## Al (space group No. 225)
DFT-LDA results
DOS within ~0.2 eV of E_F: 0.383 states/eV per atom
Fermi velocity averaged over the Fermi surface: 14.98 10⁵ m/s
Voigt–Reuss–Hill shear modulus: 41.13 GPa
E_VRH: 107.6 GPa
elastic stiffness c11: 142.7 GPa
elastic stiffness c12: 69.10 GPa
experimental value: shear modulus = 26 GPa (bulk), Young's modulus = 70 GPa (thin rod), C11 = 106.75 GPa (single crystal, 298 K), C12 = 60.9 GPa (fcc, single crystal, 298 K)

## Sr2TiTaO6 (space group P4/mmm)
PBE+rVV10L results
DOS within ~0.2 eV of E_F: 0.221 states/eV per atom